Calculations on tetragonal Pt4NiHg (P4/mmm) with r2SCAN (remark: doubtful) yield a magnetization M of 0.29 μB per atom.
With HSE06+D3(BJ), we obtain for monoclinic VTeSe (P2/m) a magnetization M of 0.42 μB per atom.
Calculations on NiAg2In (I4/mmm) (on the lattice of AuAg2In) with HSE06 yield a magnetization M of 0.23 μB per atom.
With PBEsol, we obtain for trigonal Ba3FeBi2O9 (P-3m1) (+4.5% shear deformation between [11-20] and [1-100]) a magnetization M of 0.23 μB per atom.